r2SCAN predicts that TiNi$_{4}$Al in F$\bar{4}$3m, cubic ((001) biaxial strain, ε = -0.8%) has a calculated density of 7.227 g/cm3, a mean distance to the closest neighbouring atom of 2.444 Å, a shortest Ni–neighbor distance in the first coordination shell of 2.307 Å, a distance from nickel to the furthest atom in its first coordination sphere of 2.335 Å and a strain along the (001) plane normal of 0.880 %.
LDA predicts that MoGeO$_{4}$ in I$\bar{4}$m2, tetragonal has a calculated density of 5.621 g/cm3, a mean distance to the closest neighbouring atom of 1.916 Å, an a-axis length of 3.750 Å, a unit-cell edge length c of 9.771 Å and a ⟨d⟩ from the Mo site to its 6 NNs of 1.973 Å.